compound	symmetry	method	nearest neighbours (Mg–Zn) [Å]
Mg$_{4}$Zn intermetallic	I4/m, #87	r²SCAN	2.98